First-principles data

According to DFT-r2SCAN, an O atom (bonded to 2 In, 1 Ga and 1 Zn; 3.44 Å from the defect) at interstitial H (charge -1; as a hydroxyl; nearest metals Ga at 2.4 Å, In at 2.6 Å, In at 2.6 Å, Zn at 3.0 Å and Ga at 3.2 Å) in a-InGaZnO₄ cooled at a rate of 270 × 10¹² K/s (remark: not checked against measurements; a learned potential made the glass; it may ionize in a larger cell; metals trap two of the electrons, and in HSE06 such forms are almost never as stable as charge +1; includes a lasting rearrangement of the glass; without the cell's charged background, about 0.2 eV higher per unit of positive charge; with the core hole its sign may differ) has an initial-state O 1s core-level binding energy shift relative to the O average in the defect-free film of 0.12 eV and an initial-state O 1s core-level binding energy shift relative to the same atom in the defect-free structure of -0.03 eV.